DFT (PBEsol) run on Hf3Co6AlIn2 (space group Immm) finished: magnetic moment per atom = 0.2 Bohr magnetons per atom